Task: estimate the LAK + Boltzmann transport with a constant mean free path result for MoPt2Si3 in Pmc2_1 (r2SCAN structure, axes a < c < b) (remark: the same calculation in r2SCAN missed its lab check; so anisotropic that a polycrystal's value can lie far from the mean).
Answer: ordinary low-field Hall coefficient R_H for B ∥ a at 295 K (negative for electrons) -3.56 ×10⁻¹⁰ m³/C, normal Hall coefficient at 295 K (low field along b, negative for n-type conduction) 1.38 ×10⁻¹⁰ m³/C, low-field ordinary Hall coeff. (295 K, B ∥ c, n-type negative) 1.41 ×10⁻¹⁰ m³/C and directionally averaged low-field Hall coefficient R_0 at T = 295 K -0.259 ×10⁻¹⁰ m³/C

Task: estimate the LAK + Boltzmann transport with a constant mean free path result for LuPt2Si2 in I4/mmm (r2SCAN structure) (remark: the same calculation in r2SCAN missed its lab check; a component's sign depends on the scattering that is assumed).
Answer: ordinary low-field Hall coefficient R_H for B ∥ a at 295 K (negative for electrons) 1.99 ×10⁻¹⁰ m³/C, low-field ordinary Hall coeff. (295 K, B ∥ c, n-type negative) 0.313 ×10⁻¹⁰ m³/C and directionally averaged low-field Hall coefficient R_0 at T = 295 K 1.43 ×10⁻¹⁰ m³/C

Q: What does LAK + Boltzmann transport with a constant relaxation time give for Ti3O in P-31c (r2SCAN structure) (remark: the same calculation in r2SCAN missed its lab check on Hall coefficients for a constant mean free path; the mean Hall coefficient's sign depends on the scattering that is assumed; so anisotropic that a polycrystal's value can lie far from the mean)?
A: The ordinary low-field Hall coefficient R_H for B ∥ a at 295 K (negative for electrons) is -4.09 ×10⁻¹⁰ m³/C, the low-field ordinary Hall coeff. (295 K, B ∥ c, n-type negative) is 10.7 ×10⁻¹⁰ m³/C and the directionally averaged low-field Hall coefficient R_0 at T = 295 K is 0.842 ×10⁻¹⁰ m³/C.

Q: What does PBEsol + Boltzmann transport with a constant mean free path give for Ni3Si5Y2 in Ibam (r2SCAN structure, axes c < a < b) (remark: the same calculation in r2SCAN missed its lab check)?
A: The ordinary low-field Hall coefficient R_H for B ∥ a at 295 K (negative for electrons) is 6.70 ×10⁻¹⁰ m³/C, the normal Hall coefficient at 295 K (low field along b, negative for n-type conduction) is 8.65 ×10⁻¹⁰ m³/C, the low-field ordinary Hall coeff. (295 K, B ∥ c, n-type negative) is 9.48 ×10⁻¹⁰ m³/C and the directionally averaged low-field Hall coefficient R_0 at T = 295 K is 8.28 ×10⁻¹⁰ m³/C.

Task: estimate the HSE06 + Boltzmann transport with a constant mean free path result for GaRhZr in P-62m (r2SCAN structure) (remark: the same calculation in r2SCAN missed its lab check; so anisotropic that a polycrystal's value can lie far from the mean).
Answer: ordinary low-field Hall coefficient R_H for B ∥ a at 295 K (negative for electrons) -1.77 ×10⁻¹⁰ m³/C, low-field ordinary Hall coeff. (295 K, B ∥ c, n-type negative) 8.13 ×10⁻¹⁰ m³/C and directionally averaged low-field Hall coefficient R_0 at T = 295 K 1.53 ×10⁻¹⁰ m³/C

Q: What does HSE06 + Boltzmann transport with a constant relaxation time give for B2Ir5Mg2Si in P4/mbm (r2SCAN structure) (remark: the same calculation in r2SCAN missed its lab check on Hall coefficients for a constant mean free path; the mean Hall coefficient's sign depends on the scattering that is assumed; so anisotropic that a polycrystal's value can lie far from the mean)?
A: The ordinary low-field Hall coefficient R_H for B ∥ a at 295 K (negative for electrons) is 3.55 ×10⁻¹⁰ m³/C, the low-field ordinary Hall coeff. (295 K, B ∥ c, n-type negative) is 4.87 ×10⁻¹⁰ m³/C and the directionally averaged low-field Hall coefficient R_0 at T = 295 K is 3.99 ×10⁻¹⁰ m³/C.

Q: What does r2SCAN + Boltzmann transport with a constant mean free path give for D019 Al3Y (r2SCAN structure) (remark: this method missed its lab check; so anisotropic that a polycrystal's value can lie far from the mean)?
A: The ordinary low-field Hall coefficient R_H for B ∥ a at 295 K (negative for electrons) is 2.54 ×10⁻¹⁰ m³/C, the low-field ordinary Hall coeff. (295 K, B ∥ c, n-type negative) is 0.021 ×10⁻¹⁰ m³/C and the directionally averaged low-field Hall coefficient R_0 at T = 295 K is 1.70 ×10⁻¹⁰ m³/C.

Task: estimate the r2SCAN + Boltzmann transport with a constant relaxation time result for CLu3Sn in Pm-3m (r2SCAN structure) (remark: this method missed its lab check on Hall coefficients for a constant mean free path).
Answer: ordinary low-field Hall coefficient R_H at 295 K (negative for electrons) -6.95 ×10⁻¹⁰ m³/C

Task: estimate the LAK + Boltzmann transport with a constant mean free path result for Ge5Ir3Y2 in Ibam (r2SCAN structure, axes c < a < b) (remark: the same calculation in r2SCAN missed its lab check).
Answer: ordinary low-field Hall coefficient R_H for B ∥ a at 295 K (negative for electrons) 3.06 ×10⁻¹⁰ m³/C, normal Hall coefficient at 295 K (low field along b, negative for n-type conduction) -1.26 ×10⁻¹⁰ m³/C, low-field ordinary Hall coeff. (295 K, B ∥ c, n-type negative) 8.51 ×10⁻¹⁰ m³/C and directionally averaged low-field Hall coefficient R_0 at T = 295 K 3.44 ×10⁻¹⁰ m³/C

Q: What does r2SCAN + Boltzmann transport with a constant mean free path give for LaMg2Ni in Cmcm (r2SCAN structure, axes a < c < b) (remark: this method missed its lab check; a component's sign depends on the scattering that is assumed; so anisotropic that a polycrystal's value can lie far from the mean)?
A: The ordinary low-field Hall coefficient R_H for B ∥ a at 295 K (negative for electrons) is 8.91 ×10⁻¹⁰ m³/C, the normal Hall coefficient at 295 K (low field along b, negative for n-type conduction) is 1.33 ×10⁻¹⁰ m³/C, the low-field ordinary Hall coeff. (295 K, B ∥ c, n-type negative) is -2.91 ×10⁻¹⁰ m³/C and the directionally averaged low-field Hall coefficient R_0 at T = 295 K is 2.44 ×10⁻¹⁰ m³/C.

Q: What does HSE06 + Boltzmann transport with a constant mean free path give for rock-salt TeY in Fm-3m (r2SCAN structure) (remark: the same calculation in r2SCAN missed its lab check; without dispersion, so weakly bound layers or chains may lie too far apart; the lattice has imaginary phonons at 295 K in one or more functionals)?
A: The ordinary low-field Hall coefficient R_H at 295 K (negative for electrons) is -2.92 ×10⁻¹⁰ m³/C.

Q: What does r2SCAN + Boltzmann transport with a constant relaxation time give for CsCl-type AlRh (r2SCAN structure) (remark: this method missed its lab check on Hall coefficients for a constant mean free path; the mean Hall coefficient's sign depends on the scattering that is assumed)?
A: The ordinary low-field Hall coefficient R_H at 295 K (negative for electrons) is 1.13 ×10⁻¹⁰ m³/C.

Q: What does PBEsol + Boltzmann transport with a constant mean free path give for AuCaCd in Pnma (r2SCAN structure, axes b < a < c) (remark: the same calculation in r2SCAN missed its lab check; a component's sign depends on the scattering that is assumed)?
A: The ordinary low-field Hall coefficient R_H for B ∥ a at 295 K (negative for electrons) is 2.86 ×10⁻¹⁰ m³/C, the normal Hall coefficient at 295 K (low field along b, negative for n-type conduction) is -1.52 ×10⁻¹⁰ m³/C, the low-field ordinary Hall coeff. (295 K, B ∥ c, n-type negative) is 0.980 ×10⁻¹⁰ m³/C and the directionally averaged low-field Hall coefficient R_0 at T = 295 K is 0.772 ×10⁻¹⁰ m³/C.

Q: What does r2SCAN + Boltzmann transport with electron-phonon scattering give for NbS in P-6m2 (remark: this method missed its lab check on Hall coefficients for a constant mean free path)?
A: The ordinary low-field Hall coefficient R_H for B ∥ a at 295 K (negative for electrons) is -0.102 ×10⁻¹⁰ m³/C, the low-field ordinary Hall coeff. (295 K, B ∥ c, n-type negative) is -1.48 ×10⁻¹⁰ m³/C, the directionally averaged low-field Hall coefficient R_0 at T = 295 K is -0.562 ×10⁻¹⁰ m³/C and the lattice-scattering-limited Hall mobility at 295 K based on averages over directions is 3.1 cm²/(V s).

Q: What does r2SCAN + spin-orbit coupling + Boltzmann transport with a constant relaxation time give for D019 Mg0.25Cd0.75 (r2SCAN structure) (remark: the same calculation in r2SCAN missed its lab check on Hall coefficients for a constant mean free path)?
A: The ordinary low-field Hall coefficient R_H for B ∥ a at 295 K (negative for electrons) is 1.59 ×10⁻¹⁰ m³/C, the low-field ordinary Hall coeff. (295 K, B ∥ c, n-type negative) is 0.338 ×10⁻¹⁰ m³/C and the directionally averaged low-field Hall coefficient R_0 at T = 295 K is 1.17 ×10⁻¹⁰ m³/C.

Task: estimate the r2SCAN + spin-orbit coupling + Boltzmann transport with a constant relaxation time result for Ge2LaRh in Cmcm (r2SCAN structure, axes c < a < b) (remark: the same calculation in r2SCAN missed its lab check on Hall coefficients for a constant mean free path; a component's sign depends on the scattering that is assumed; so anisotropic that a polycrystal's value can lie far from the mean).
Answer: ordinary low-field Hall coefficient R_H for B ∥ a at 295 K (negative for electrons) 3.93 ×10⁻¹⁰ m³/C, normal Hall coefficient at 295 K (low field along b, negative for n-type conduction) 0.155 ×10⁻¹⁰ m³/C, low-field ordinary Hall coeff. (295 K, B ∥ c, n-type negative) 1.92 ×10⁻¹⁰ m³/C and directionally averaged low-field Hall coefficient R_0 at T = 295 K 2.00 ×10⁻¹⁰ m³/C

Q: What does PBEsol + Boltzmann transport with a constant mean free path give for BaMo3Se3 in P6_3/m (r2SCAN structure) (remark: the same calculation in r2SCAN missed its lab check; the mean Hall coefficient's sign depends on the scattering that is assumed; may not be converged; so anisotropic that a polycrystal's value can lie far from the mean)?
A: The ordinary low-field Hall coefficient R_H for B ∥ a at 295 K (negative for electrons) is -6.12 ×10⁻¹⁰ m³/C, the low-field ordinary Hall coeff. (295 K, B ∥ c, n-type negative) is 2.33 ×10⁻¹⁰ m³/C and the directionally averaged low-field Hall coefficient R_0 at T = 295 K is -3.30 ×10⁻¹⁰ m³/C.

Q: What does PBEsol + Boltzmann transport with a constant relaxation time give for NiPdTe in Pnma (r2SCAN structure, axes b < c < a) (remark: the same calculation in r2SCAN missed its lab check on Hall coefficients for a constant mean free path)?
A: The ordinary low-field Hall coefficient R_H for B ∥ a at 295 K (negative for electrons) is -0.520 ×10⁻¹⁰ m³/C, the normal Hall coefficient at 295 K (low field along b, negative for n-type conduction) is -2.33 ×10⁻¹⁰ m³/C, the low-field ordinary Hall coeff. (295 K, B ∥ c, n-type negative) is 4.26 ×10⁻¹⁰ m³/C and the directionally averaged low-field Hall coefficient R_0 at T = 295 K is 0.473 ×10⁻¹⁰ m³/C.

Q: What does r2SCAN + spin-orbit coupling + Boltzmann transport with a constant relaxation time give for Ge6La2Zn3 in Cmcm (r2SCAN structure, axes c < a < b) (remark: the same calculation in r2SCAN missed its lab check on Hall coefficients for a constant mean free path; so anisotropic that a polycrystal's value can lie far from the mean)?
A: The ordinary low-field Hall coefficient R_H for B ∥ a at 295 K (negative for electrons) is -10.0 ×10⁻¹⁰ m³/C, the normal Hall coefficient at 295 K (low field along b, negative for n-type conduction) is 11.8 ×10⁻¹⁰ m³/C, the low-field ordinary Hall coeff. (295 K, B ∥ c, n-type negative) is -19.0 ×10⁻¹⁰ m³/C and the directionally averaged low-field Hall coefficient R_0 at T = 295 K is -5.74 ×10⁻¹⁰ m³/C.

Task: estimate the PBEsol + Boltzmann transport with a constant relaxation time result for Al3CaPd2 in P6/mmm (r2SCAN structure) (remark: the same calculation in r2SCAN missed its lab check on Hall coefficients for a constant mean free path; a component's sign depends on the scattering that is assumed).
Answer: ordinary low-field Hall coefficient R_H for B ∥ a at 295 K (negative for electrons) -0.060 ×10⁻¹⁰ m³/C, low-field ordinary Hall coeff. (295 K, B ∥ c, n-type negative) -1.44 ×10⁻¹⁰ m³/C and directionally averaged low-field Hall coefficient R_0 at T = 295 K -0.520 ×10⁻¹⁰ m³/C

Task: estimate the LAK + Boltzmann transport with a constant mean free path result for CrGa4 in Im-3m (r2SCAN structure) (remark: the same calculation in r2SCAN missed its lab check; the mean Hall coefficient's sign depends on the scattering that is assumed; may not be converged).
Answer: ordinary low-field Hall coefficient R_H at 295 K (negative for electrons) 57.5 ×10⁻¹⁰ m³/C

Task: estimate the PBEsol + Boltzmann transport with a constant mean free path result for HgMg2 in Pnma (r2SCAN structure, axes b < a < c) (remark: the same calculation in r2SCAN missed its lab check; the mean Hall coefficient's sign depends on the scattering that is assumed).
Answer: ordinary low-field Hall coefficient R_H for B ∥ a at 295 K (negative for electrons) 0.320 ×10⁻¹⁰ m³/C, normal Hall coefficient at 295 K (low field along b, negative for n-type conduction) -2.25 ×10⁻¹⁰ m³/C, low-field ordinary Hall coeff. (295 K, B ∥ c, n-type negative) 0.577 ×10⁻¹⁰ m³/C and directionally averaged low-field Hall coefficient R_0 at T = 295 K -0.450 ×10⁻¹⁰ m³/C

Q: What does HSE06 + Boltzmann transport with a constant mean free path give for B2Co3Zr in R-3m (r2SCAN structure) (remark: the same calculation in r2SCAN missed its lab check; so anisotropic that a polycrystal's value can lie far from the mean)?
A: The ordinary low-field Hall coefficient R_H for B ∥ a at 295 K (negative for electrons) is 3.38 ×10⁻¹⁰ m³/C, the low-field ordinary Hall coeff. (295 K, B ∥ c, n-type negative) is -0.884 ×10⁻¹⁰ m³/C and the directionally averaged low-field Hall coefficient R_0 at T = 295 K is 1.96 ×10⁻¹⁰ m³/C.

Q: What does r2SCAN + spin-orbit coupling + Boltzmann transport with a constant mean free path give for MgPPt5 in P4/mmm (r2SCAN structure) (remark: the same calculation in r2SCAN missed its lab check)?
A: The ordinary low-field Hall coefficient R_H for B ∥ a at 295 K (negative for electrons) is 6.06 ×10⁻¹⁰ m³/C, the low-field ordinary Hall coeff. (295 K, B ∥ c, n-type negative) is 1.85 ×10⁻¹⁰ m³/C and the directionally averaged low-field Hall coefficient R_0 at T = 295 K is 4.65 ×10⁻¹⁰ m³/C.

Task: estimate the PBEsol + Boltzmann transport with a constant relaxation time result for Rh9Si5Y4 in R-3m (r2SCAN structure) (remark: the same calculation in r2SCAN missed its lab check on Hall coefficients for a constant mean free path; so anisotropic that a polycrystal's value can lie far from the mean).
Answer: ordinary low-field Hall coefficient R_H for B ∥ a at 295 K (negative for electrons) 4.35 ×10⁻¹⁰ m³/C, low-field ordinary Hall coeff. (295 K, B ∥ c, n-type negative) 8.33 ×10⁻¹⁰ m³/C and directionally averaged low-field Hall coefficient R_0 at T = 295 K 5.68 ×10⁻¹⁰ m³/C

Q: What does r2SCAN + Boltzmann transport with a constant mean free path give for AsIrLa in I4_1md (r2SCAN structure) (remark: this method missed its lab check; a component's sign depends on the scattering that is assumed)?
A: The ordinary low-field Hall coefficient R_H for B ∥ a at 295 K (negative for electrons) is 3.57 ×10⁻¹⁰ m³/C, the low-field ordinary Hall coeff. (295 K, B ∥ c, n-type negative) is 0.629 ×10⁻¹⁰ m³/C and the directionally averaged low-field Hall coefficient R_0 at T = 295 K is 2.59 ×10⁻¹⁰ m³/C.

Task: estimate the r2SCAN + spin-orbit coupling + Boltzmann transport with a constant relaxation time result for YIr3 in R-3m (r2SCAN structure) (remark: the same calculation in r2SCAN missed its lab check on Hall coefficients for a constant mean free path).
Answer: ordinary low-field Hall coefficient R_H for B ∥ a at 295 K (negative for electrons) 5.71 ×10⁻¹⁰ m³/C, low-field ordinary Hall coeff. (295 K, B ∥ c, n-type negative) 3.00 ×10⁻¹⁰ m³/C and directionally averaged low-field Hall coefficient R_0 at T = 295 K 4.81 ×10⁻¹⁰ m³/C

Task: estimate the PBEsol + Boltzmann transport with a constant mean free path result for Ti3Ni4 in R-3 (r2SCAN structure) (remark: the same calculation in r2SCAN missed its lab check).
Answer: ordinary low-field Hall coefficient R_H for B ∥ a at 295 K (negative for electrons) 2.90 ×10⁻¹⁰ m³/C, low-field ordinary Hall coeff. (295 K, B ∥ c, n-type negative) 2.48 ×10⁻¹⁰ m³/C and directionally averaged low-field Hall coefficient R_0 at T = 295 K 2.76 ×10⁻¹⁰ m³/C

Q: What does HSE06 + Boltzmann transport with a constant relaxation time give for C14 Laves phase LuOs2 (r2SCAN structure) (remark: the same calculation in r2SCAN missed its lab check on Hall coefficients for a constant mean free path; a component's sign depends on the scattering that is assumed; so anisotropic that a polycrystal's value can lie far from the mean)?
A: The ordinary low-field Hall coefficient R_H for B ∥ a at 295 K (negative for electrons) is 1.17 ×10⁻¹⁰ m³/C, the low-field ordinary Hall coeff. (295 K, B ∥ c, n-type negative) is -0.683 ×10⁻¹⁰ m³/C and the directionally averaged low-field Hall coefficient R_0 at T = 295 K is 0.551 ×10⁻¹⁰ m³/C.

Q: What does LAK + Boltzmann transport with a constant relaxation time give for LaZn2 in Imma (r2SCAN structure, axes a < c < b) (remark: the same calculation in r2SCAN missed its lab check on Hall coefficients for a constant mean free path)?
A: The ordinary low-field Hall coefficient R_H for B ∥ a at 295 K (negative for electrons) is 0.207 ×10⁻¹⁰ m³/C, the normal Hall coefficient at 295 K (low field along b, negative for n-type conduction) is -0.636 ×10⁻¹⁰ m³/C, the low-field ordinary Hall coeff. (295 K, B ∥ c, n-type negative) is 3.90 ×10⁻¹⁰ m³/C and the directionally averaged low-field Hall coefficient R_0 at T = 295 K is 1.16 ×10⁻¹⁰ m³/C.

Q: What does r2SCAN + spin-orbit coupling + Boltzmann transport with a constant mean free path give for GeSb3Zr5 in P6_3/mcm (r2SCAN structure) (remark: the same calculation in r2SCAN missed its lab check)?
A: The ordinary low-field Hall coefficient R_H for B ∥ a at 295 K (negative for electrons) is -17.9 ×10⁻¹⁰ m³/C, the low-field ordinary Hall coeff. (295 K, B ∥ c, n-type negative) is -2.23 ×10⁻¹⁰ m³/C and the directionally averaged low-field Hall coefficient R_0 at T = 295 K is -12.7 ×10⁻¹⁰ m³/C.

Q: What does RPBE + Boltzmann transport with electron-phonon scattering give for L12 Ir3Ta (remark: the same calculation in r2SCAN missed its lab check on Hall coefficients for a constant mean free path)?
A: The ordinary low-field Hall coefficient R_H at 295 K (negative for electrons) is 4.61 ×10⁻¹⁰ m³/C and the lattice-scattering-limited Hall mobility at 295 K is 52 cm²/(V s).